First-principles data

amorphous Ti54Si36C10 (melt-quenched) was studied in DFT (PBEsol) (remark: some light atoms bonded to each other; a learned potential made the glass), where its characteristic distance from C to its nearest C neighbour equals 3.18 Å, its typical d(C–nearest Si) equals 2.86 Å, its typical d(C–nearest Ti) equals 2.05 Å, its characteristic distance from Si to its nearest Si neighbour equals 2.48 Å, its typical d(Si–nearest Ti) equals 2.51 Å and its characteristic distance from Ti to its nearest Ti neighbour equals 2.76 Å.
Within DFT (PBEsol), amorphous Ta72Si18C10 (melt-quenched) (remark: a learned potential made the glass) is found to have a characteristic distance from C to its nearest C neighbour of 3.34 Å, a typical d(C–nearest Si) of 3.28 Å, a typical d(C–nearest Ta) of 2.11 Å, a characteristic distance from Si to its nearest Si neighbour of 2.92 Å, a typical d(Si–nearest Ta) of 2.54 Å and a characteristic distance from Ta to its nearest Ta neighbour of 2.76 Å.
Within DFT (PBEsol), amorphous Ti45Si30C25 (a-Ti45Si30C25) (melt-quenched) (remark: some light atoms bonded to each other; a learned potential made the glass) is found to have a characteristic distance from C to its nearest C neighbour of 2.80 Å, a typical d(C–nearest Si) of 1.99 Å, a typical d(C–nearest Ti) of 2.06 Å, a characteristic distance from Si to its nearest Si neighbour of 2.45 Å, a typical d(Si–nearest Ti) of 2.54 Å and a characteristic distance from Ti to its nearest Ti neighbour of 2.83 Å.